DFT results

r2SCAN+rVV10 with HSE06 band edges predicts that the Cr (110)/single-layer GeS contact (remark: the sheet didn't stay whole; this method failed a lab check: a barrier's change between two contacts, against spectra) has a φBn of 1.571 eV and a φBp of 0.828 eV.
r2SCAN+rVV10 gives cubic SrF2 (110) with a rhombohedral Ba3As2O8 (01-12) overlayer a work of separation of 0.89 J/m², a shortest distance across the interface of 2.37 Å and a dipole potential step across the interface of 0.81 eV.
r2SCAN+rVV10 gives monoclinic Hf2Te (001) with a rutile RuO2 (100) overlayer a work of separation of 2.42 J/m², a shortest distance across the interface of 1.92 Å and a contact potential difference of 2.30 eV.
HSE06+SOC gives the InAs0.4375Sb0.5625/In0.875Ga0.125As0.875Sb0.125 interface, pseudomorphic on GaSb(001) (remark: a layer has next to no gap) a conduction-band offset (In0.875Ga0.125As0.875Sb0.125 minus InAs0.4375Sb0.5625) of -0.273 eV, a valence-band offset (InAs0.4375Sb0.5625 minus In0.875Ga0.125As0.875Sb0.125) of 0.399 eV, a calculated band gap Eg of InAs0.4375Sb0.5625 of 0.017 eV and a calculated band gap Eg of In0.875Ga0.125As0.875Sb0.125 of 0.143 eV.